BeZnS2 (space group P-4m2) by DFT-PBEsol → average electron effective mass 0.41 m₀
CdCaRb2F6 (space group Fm-3m) by r2SCAN+D3(BJ) → average electron effective mass 0.54 m₀
WSrS4 (space group I4_1/a) by DFT-r2SCAN → average electron effective mass 0.91 m₀
Al4SbAs3 (space group P-43m) by DFT-PBEsol → average electron effective mass 0.15 m₀
AcInS2 (space group P21/m) by DFT-r2SCAN (remark: doubtful) → average electron effective mass 0.55 m₀
AuRb3Cl2 (space group Immm) by DFT-PBEsol (remark: doubtful) → average electron effective mass 0.62 m₀
ZnAg2SiTe4 (space group I-4) by DFT (LDA) → average electron effective mass 0.07 m₀
Cs2SiH6 (space group Fm-3m) by OFR2 → average electron effective mass 0.44 m₀